Q: What does r2SCAN+rVV10 give for the band of the antisymmetric Si-N stretch of N bonded to Hf and two Si (one mode per cell) at the reacting site after the step N-H* + HfI4 → N-HfI3* + HI on β-Si3N4(0001) with surface densities of 6.0 nm⁻² for NH2 and 6.0 nm⁻² for NH (lateral cell size 1.5 nm²) (remark: not checked against measurements; the product may have lower forms)?
A: The IR band intensity per simulation cell (electric field along the surface normal) is 55 km/mol.

Task: estimate the r2SCAN+rVV10 result for the band of the O-H stretch of hydrogen-bonded OH bonded to Si (the lower in wavenumber of 2 such; one mode per cell) at the reacting site after the step O-H* + HfCl4 → O-HfCl3* + HCl on α-quartz SiO2(10-10) slab with vicinal silanols at 7.6 per nm² (lateral cell size 1.3 nm²) (remark: not checked against measurements; the product may have lower forms).
Answer: IR band intensity per simulation cell (electric field along the surface normal) 200 km/mol

Q: What does DFT (PBEsol) give for the band of the antisymmetric deformation of SiH3 bonded to Si (2 modes per cell) at the reacting site after the step SiH3CH3(g) → SiH3* + CH3* (at the two atoms of one dimer (bare Si and bare Si)) on otherwise H-covered Si(001)-2×1 (2.4 nm² cell) (remark: not checked against measurements; the product may have lower forms)?
A: The IR band intensity per simulation cell (electric field along the surface normal) is 1.5 km/mol.

Q: What does rev-vdW-DF2 give for the band of the antisymmetric C-H stretch of CH3 bonded to C (4 modes per cell) at the reacting site after the step AlMe2(OiPr) → AlMe(OiPr)* + Me* on clean Mo(110) (lateral cell size 1.1 nm²) (remark: not checked against measurements; the product may have lower forms)?
A: The IR band intensity per simulation cell (electric field along the surface normal) is 11 km/mol.

Q: What does r2SCAN+rVV10 give for the band of the W-C stretch of C bonded to O, two Ru and W (mixed with the W-C stretch of C bonded to O and W; one mode per cell) at the reacting site after the step W(CO)5* → W(CO)4* + CO* (earlier: W(CO)6 dissociates at its bond to CO) on bare Ru(0001) (1.0 nm² cell) (remark: not checked against measurements; the product may have lower forms)?
A: The IR band intensity per simulation cell (electric field along the surface normal) is 1.7 km/mol.

Q: What does rev-vdW-DF2 give for the band of the symmetric C-H stretch of CH3 bonded to N (2 modes per cell) at the reacting site before the step O-H* + O-SiMe2(NMe2)* → (O)2SiMe2* + HNMe2 (earlier: SiMe2(NMe2)2 binds at O-H and loses NMe2 as HNMe2) on amorphous InGaZnO4 with 6.9 OH per nm² (1.2 nm² cell) (remark: not checked against measurements; one small patch, and a learned potential made the glass)?
A: The IR band intensity per simulation cell (electric field along the surface normal) is 26 km/mol.

Task: estimate the r2SCAN+rVV10 result for the band of the C-C stretch of CH3 bonded to C (mixed with the N-C stretch of CH3 bonded to N; the 2nd highest in wavenumber of 3 such; 2 modes per cell) at the reacting site after the step Hf(NEtMe)4 → Hf(NEtMe)3* + NEtMe* on bare Ge(100), with buckled dimers (p(2×2)) (1.3 nm² cell) (remark: not checked against measurements; the product may have lower forms).
Answer: IR band intensity per simulation cell (electric field along the surface normal) 30 km/mol

Task: estimate the DFT (PBEsol) result for the band of the antisymmetric Mo-O stretch of O bonded to Mo and Ni (one mode per cell) at the reacting site after the step MoO2Cl2 → MoO2Cl* + Cl* on clean Ni(111) (lateral cell size 0.8 nm²) (remark: not checked against measurements; the product may have lower forms).
Answer: IR band intensity per simulation cell (electric field along the surface normal) 0.0 km/mol

Task: estimate the r2SCAN+rVV10 result for the band of the antisymmetric C-H stretch of CH3 bonded to C (2 modes per cell) at the reacting site after the step O-H* + Si(nPr)Cl3 → O-Si(nPr)Cl2* + HCl on hydroxylated monoclinic HfO2(-111), with 2.3 terminal OH and 2.3 bridging OH per nm² (1.3 nm² cell) (remark: not checked against measurements; the product may have lower forms).
Answer: IR band intensity per simulation cell (electric field along the surface normal) 1.2 km/mol

Q: What does DFT (PBEsol) give for the band of the antisymmetric Zn-F stretch of F bonded to two Zn (mixed with the antisymmetric Zn-O stretch of O bonded to four Zn; antisymmetric Zn-F stretch of F bonded to three Zn; 9 modes per cell) on fluorinated wurtzite ZnO(10-10), with 11.9 F per nm² (lateral cell size 1.3 nm²) (remark: not checked against measurements)?
A: The IR band intensity per simulation cell (electric field along the surface normal) is 12 km/mol.

Task: estimate the r2SCAN+rVV10 result for the band of the antisymmetric deformation of CH3 bonded to N (4 modes per cell) at the reacting site after the step SiMe3(NMe2) → SiMe3* + NMe2* on clean Au(111) (lateral cell size 1.2 nm²) (remark: not checked against measurements; the real surface's full reconstruction is left out; the product may have lower forms).
Answer: IR band intensity per simulation cell (electric field along the surface normal) 3.3 km/mol

Q: What does DFT (PBEsol) give for the band of the Ir-C stretch of CH2 bonded to C and Ir (one mode per cell) at the reacting site after the step ZnEt2 → ZnEt* + Et* on bare Ir(111) (1.0 nm² cell) (remark: not checked against measurements; the product may have lower forms)?
A: The IR band intensity per simulation cell (electric field along the surface normal) is 0.1 km/mol.

Q: What does DFT (PBEsol) give for the band of the antisymmetric C-H stretch of CH3 bonded to Si (6 modes per cell) at the reacting site after the step N-H* + SiMe3(NMe2) → N-SiMe3* + HNMe2 on GaN(10-10) passivated with one NH2 group on every outermost Ga and one H atom on every outermost N (lateral cell size 1.0 nm²) (remark: not checked against measurements; another conformer than in r2SCAN+rVV10; the product may have lower forms; rough, from few k-points)?
A: The IIR per cell (in-plane, x + y) is 61 km/mol.